Computed values

With PET-OMAD-S (machine-learned potential), we obtain for luzonite-type InGa3P4 an energy of mixing from InP and GaP in the F-43m structure of 18.98 meV/atom.